When Zn4Cd2SnO8 in I4/mmm is calculated with r²SCAN (remark: doubtful: the cell and its end members may not have kept one structure), the energy of mixing from Cd6SnO8 and Zn6SnO8 in the Fm-3m structure is 81.05 meV/atom.